DFT results

bare Ru(0001) versus 4H-SiC(0001), with one OH on each top Si atom, initial uptake of tricarbonyl(trimethylenemethane)ruthenium with no inhibitor, precursor partial pressure 10 Pa by transition-state theory on rev-vdW-DF2//r²SCAN+rVV10 (no better than guessing on published processes) (remark: this method missed its lab check on sticking probabilities; first steps on ideal surfaces, not a film's selectivity; this approach missed its lab check on selectivity; uptake on Ru(0001) may be too high; uptake on hydroxylated SiC may be too high) -> lg of the uptake rate on Ru(0001) relative to that on hydroxylated SiC, at 150 °C 22.6, lg of the uptake rate on Ru(0001) relative to that on hydroxylated SiC, at 250 °C 19.0, lg of the uptake rate on Ru(0001) relative to that on hydroxylated SiC, at 350 °C 16.5